Simulation summary

DFT (r2SCAN) gives In2S3 in I41/amd a vibrational free energy (50 K) of 35 meV/atom, a vibrational free energy (100 K) of 31 meV/atom, a vibrational free energy (200 K) of 12 meV/atom, a vibrational free energy (298 K) of -16 meV/atom, a vibrational free energy (600 K) of -146 meV/atom and a vibrational free energy (1000 K) of -377 meV/atom.
r2SCAN+rVV10 predicts that Fr₂NaCmBr₆ in Fm-3m, no. 225 has a vibrational free energy (50 K) of 12 meV/atom, a vibrational free energy (100 K) of 0.0 meV/atom, a vibrational free energy (200 K) of -40 meV/atom, a vibrational free energy (298 K) of -91 meV/atom, a vibrational free energy (600 K) of -292 meV/atom and a vibrational free energy (1000 K) of -619 meV/atom.
DFT (r2SCAN) gives MnTa₄S₈ in P6₃/mmc, no. 194 a vibrational free energy (50 K) of 45 meV/atom, a vibrational free energy (100 K) of 43 meV/atom, a vibrational free energy (200 K) of 30 meV/atom, a vibrational free energy (298 K) of 7 meV/atom, a vibrational free energy (600 K) of -101 meV/atom and a vibrational free energy (1000 K) of -304 meV/atom.
DFT (r2SCAN) predicts that Dy₅Ni₂Sb in I4/mcm, no. 140 has a vibrational free energy (50 K) of 17 meV/atom, a vibrational free energy (100 K) of 9 meV/atom, a vibrational free energy (200 K) of -22 meV/atom, a vibrational free energy (298 K) of -64 meV/atom, a vibrational free energy (600 K) of -239 meV/atom and a vibrational free energy (1000 K) of -531 meV/atom.
DFT (r2SCAN) gives SrLaCuGaO₅ in Cm, no. 8 a vibrational free energy (50 K) of 54 meV/atom, a vibrational free energy (100 K) of 52 meV/atom, a vibrational free energy (200 K) of 40 meV/atom, a vibrational free energy (298 K) of 20 meV/atom, a vibrational free energy (600 K) of -82 meV/atom and a vibrational free energy (1000 K) of -273 meV/atom.
r2SCAN+rVV10 gives ScP2S6 in R3 a vibrational free energy (50 K) of 47 meV/atom, a vibrational free energy (100 K) of 44 meV/atom, a vibrational free energy (200 K) of 30 meV/atom, a vibrational free energy (298 K) of 6 meV/atom, a vibrational free energy (600 K) of -106 meV/atom and a vibrational free energy (1000 K) of -313 meV/atom.
r2SCAN+rVV10 predicts that Pd2GeO6 in C2/m has a vibrational free energy (50 K) of 80 meV/atom, a vibrational free energy (100 K) of 79 meV/atom, a vibrational free energy (200 K) of 73 meV/atom, a vibrational free energy (298 K) of 61 meV/atom, a vibrational free energy (600 K) of -9 meV/atom and a vibrational free energy (1000 K) of -155 meV/atom.
r2SCAN+rVV10 gives smirnite (Bi₂O₂(TeO₃)) a vibrational free energy (50 K) of 51 meV/atom, a vibrational free energy (100 K) of 48 meV/atom, a vibrational free energy (200 K) of 31 meV/atom, a vibrational free energy (298 K) of 6 meV/atom, a vibrational free energy (600 K) of -109 meV/atom and a vibrational free energy (1000 K) of -319 meV/atom.
DFT (r2SCAN) predicts that Y₃ScO₆ in R-3, no. 148 has a vibrational free energy (50 K) of 62 meV/atom, a vibrational free energy (100 K) of 61 meV/atom, a vibrational free energy (200 K) of 53 meV/atom, a vibrational free energy (298 K) of 37 meV/atom, a vibrational free energy (600 K) of -48 meV/atom and a vibrational free energy (1000 K) of -217 meV/atom.
DFT (r2SCAN) gives CdZnO₂ in Pna2₁, no. 33 a vibrational free energy (50 K) of 53 meV/atom, a vibrational free energy (100 K) of 49 meV/atom, a vibrational free energy (200 K) of 35 meV/atom, a vibrational free energy (298 K) of 13 meV/atom, a vibrational free energy (600 K) of -94 meV/atom and a vibrational free energy (1000 K) of -293 meV/atom.
r2SCAN+U gives Sr2NbVO6 in I4/m a vibrational free energy (50 K) of 61 meV/atom, a vibrational free energy (100 K) of 59 meV/atom, a vibrational free energy (200 K) of 49 meV/atom, a vibrational free energy (298 K) of 30 meV/atom, a vibrational free energy (600 K) of -63 meV/atom and a vibrational free energy (1000 K) of -242 meV/atom.
DFT (r2SCAN) gives Ca₂RhTiO₆ in P2₁/c, no. 14 a vibrational free energy (50 K) of 62 meV/atom, a vibrational free energy (100 K) of 61 meV/atom, a vibrational free energy (200 K) of 53 meV/atom, a vibrational free energy (298 K) of 37 meV/atom, a vibrational free energy (600 K) of -48 meV/atom and a vibrational free energy (1000 K) of -217 meV/atom.
DFT (r2SCAN) predicts that SrCa₃Si₂ in Pmc2₁, no. 26 has a vibrational free energy (50 K) of 29 meV/atom, a vibrational free energy (100 K) of 26 meV/atom, a vibrational free energy (200 K) of 6 meV/atom, a vibrational free energy (298 K) of -24 meV/atom, a vibrational free energy (600 K) of -161 meV/atom and a vibrational free energy (1000 K) of -401 meV/atom.
DFT (r2SCAN) gives Ag₂HgSiS₄ in I-42m, no. 121 a vibrational free energy (50 K) of 35 meV/atom, a vibrational free energy (100 K) of 28 meV/atom, a vibrational free energy (200 K) of 5 meV/atom, a vibrational free energy (298 K) of -29 meV/atom, a vibrational free energy (600 K) of -174 meV/atom and a vibrational free energy (1000 K) of -424 meV/atom.
r2SCAN+rVV10 predicts that C2H6ClCuSe in P21/c has a vibrational free energy (50 K) of 192 meV/atom, a vibrational free energy (100 K) of 190 meV/atom, a vibrational free energy (200 K) of 180 meV/atom, a vibrational free energy (298 K) of 164 meV/atom, a vibrational free energy (600 K) of 92 meV/atom and a vibrational free energy (1000 K) of -43 meV/atom.
DFT (r2SCAN) predicts that HfRh in Pm-3m, no. 221 has a vibrational free energy (50 K) of 17 meV/atom, a vibrational free energy (100 K) of 9 meV/atom, a vibrational free energy (200 K) of -21 meV/atom, a vibrational free energy (298 K) of -63 meV/atom, a vibrational free energy (600 K) of -237 meV/atom and a vibrational free energy (1000 K) of -527 meV/atom.
r2SCAN+rVV10 predicts that CsDyS₂ in R-3m, no. 166 has a vibrational free energy (50 K) of 27 meV/atom, a vibrational free energy (100 K) of 22 meV/atom, a vibrational free energy (200 K) of -1 meV/atom, a vibrational free energy (298 K) of -34 meV/atom, a vibrational free energy (600 K) of -181 meV/atom and a vibrational free energy (1000 K) of -435 meV/atom.
DFT (r2SCAN) gives Mn₂CrSe₃S in Cm, no. 8 a vibrational free energy (50 K) of 31 meV/atom, a vibrational free energy (100 K) of 27 meV/atom, a vibrational free energy (200 K) of 8 meV/atom, a vibrational free energy (298 K) of -22 meV/atom, a vibrational free energy (600 K) of -156 meV/atom and a vibrational free energy (1000 K) of -393 meV/atom.
r2SCAN+rVV10 predicts that Cd5TeSe4 in P3m1 has a vibrational free energy (50 K) of 20 meV/atom, a vibrational free energy (100 K) of 12 meV/atom, a vibrational free energy (200 K) of -17 meV/atom, a vibrational free energy (298 K) of -58 meV/atom, a vibrational free energy (600 K) of -227 meV/atom and a vibrational free energy (1000 K) of -511 meV/atom.
DFT (r2SCAN) gives Ba₄CuSb₃O₁₂ in Im-3m, no. 229 a vibrational free energy (50 K) of 51 meV/atom, a vibrational free energy (100 K) of 49 meV/atom, a vibrational free energy (200 K) of 36 meV/atom, a vibrational free energy (298 K) of 14 meV/atom, a vibrational free energy (600 K) of -92 meV/atom and a vibrational free energy (1000 K) of -290 meV/atom.
DFT (r2SCAN) gives α-CdSO₄ a vibrational free energy (50 K) of 87 meV/atom, a vibrational free energy (100 K) of 84 meV/atom, a vibrational free energy (200 K) of 73 meV/atom, a vibrational free energy (298 K) of 55 meV/atom, a vibrational free energy (600 K) of -32 meV/atom and a vibrational free energy (1000 K) of -200 meV/atom.
r2SCAN+U predicts that Ba₃MgMo₂O₉ in C2, no. 5 has a vibrational free energy (50 K) of 58 meV/atom, a vibrational free energy (100 K) of 56 meV/atom, a vibrational free energy (200 K) of 45 meV/atom, a vibrational free energy (298 K) of 26 meV/atom, a vibrational free energy (600 K) of -69 meV/atom and a vibrational free energy (1000 K) of -253 meV/atom.
r2SCAN+rVV10 predicts that CH4LiO3P in P21/c has a vibrational free energy (50 K) of 178 meV/atom, a vibrational free energy (100 K) of 177 meV/atom, a vibrational free energy (200 K) of 171 meV/atom, a vibrational free energy (298 K) of 160 meV/atom, a vibrational free energy (600 K) of 104 meV/atom and a vibrational free energy (1000 K) of -11 meV/atom.
DFT (r2SCAN) predicts that CaB2O4 in Pbcn has a vibrational free energy (50 K) of 110 meV/atom, a vibrational free energy (100 K) of 109 meV/atom, a vibrational free energy (200 K) of 102 meV/atom, a vibrational free energy (298 K) of 89 meV/atom, a vibrational free energy (600 K) of 22 meV/atom and a vibrational free energy (1000 K) of -116 meV/atom.